| compound | space group | case | theory | remark | result |
|---|---|---|---|---|---|
| ordered ZrSe0.5Te1.5 | #164 | nanosheet, 2-layer slab | r²SCAN+D3(BJ) | - | WF 5.06 eV |
| 2H-SiC | P63mc | Pb substituting for Si, 2.78% Pb | DFT-HSE06 | - | unit-cell edge length a 3.087 Å; unit cell dimension c 5.066 Å; average distance from the dopant site to its 4 nearest neighbors 2.138 Å; change in cell volume per atom 1.664 % |
| V5Ru2Fe | I4/mmm | - | SevenNet-0 (machine-learned potential) | - | bulk modulus 197 GPa |
| LaPdGa2Al4 | #123 | neutral antisite Ga on the Al sublattice (Ga_{Al}), simulation box of 32 atoms | DFT-HSE06 | - | DOS within ~0.4 eV of E_F 0.180 states/eV per atom |
| AuCu3Al2 | #15 | - | DFT-r2SCAN | - | unit-cell edge length a 5.286 Å; length of lattice vector b 5.286 Å; unit cell dimension c 11.82 Å |
| Bi3Se3O(0001) | #176 | 9.0 Å thin film | r²SCAN+rVV10 | - | specific surface energy 0.31 J m-2 |
| triclinic BiNbO4 | - | Si-on-Bi substitution (Si_{Bi}) (6-fold site), substitution level 1/4 | DFT-HSE06 | - | unit-cell edge length a 5.454 Å; length of lattice vector b 7.665 Å; unit cell dimension c 8.088 Å; average distance from the dopant site to its 6 nearest neighbors 2.356 Å; change in cell volume per atom 0.216 % |
| Ti3MoC4 | R-3m | neutral Mo vacancy, 32-atom cell, from the pure elements | DFT-HSE06 | doubtful: it includes the strain energy of another functional's geometry | defect formation enthalpy ΔH_f 5.36 eV |
| Fe5Si | P-3m1 | (10-10) surface, 13.6 Å film | EV93 | - | WF 3.68 eV |
| Co5CuAl6(0 1 0) | #65 | 12.1 Å thin film | vdW-DF2 | - | net magnetization 0.00 μ_B/atom |
| Y2CS | P63/mmc | - | SevenNet-0 (machine-learned potential) | - | mean atomic volume 19.2 Å³ per atom |
| TiVO3 | #11 | - | DFT (LDA) | - | net magnetization 0.00 μ_B/atom |
| TaRuRhGa | #119 | Zn-on-Ga substitution (Zn_{Ga}), substitution level 1/8 | BEEF-vdW | - | DOS within ~0.4 eV of E_F 0.345 states/eV per atom |
| beta-LiSn(0 0 1) | - | 17.1 Å thin film | DFT-r2SCAN | - | WF 4.04 eV |
| MgMnBi2S4Cl2 | C2/m | (010) surface, 3.8 Å film | DFT-HSE06 | not the ground state | conduction band minimum below the vacuum level 3.64 eV |
| SrMgPdSi2(1 0 0) | #119 | 6.3 Å thin film | DFT-r2SCAN | - | specific surface energy 1.15 J m-2 |